Task: estimate the HSE06-D3(BJ)//r2SCAN+rVV10 with a ωB97M-V cluster correction result for the reaction O-Si(SiCl3)Cl2* + N2H4 → O-Si(SiCl3)Cl(NHNH2)* + HCl (co-reactant's ligand exchange; following O-H* + Si2Cl6 → O-Si(SiCl3)Cl2* + HCl; the grafted Si is bonded to one O of the surface; SiCl3 = trichlorosilyl) on α-cristobalite SiO2(101) surface with 4.9 single silanol groups/nm² (1.63 nm² cell) (remark: r2SCAN+rVV10 missed its lab check on barriers; the saddle covers only part of the step).
Answer: E(TS) − E(adsorbed reactants) 0.69 eV, ΔETS (vs. separated reactants) -0.32 eV and overall barrier height including desorption, max(Ej − Ei) over all states i and later states j 1.02 eV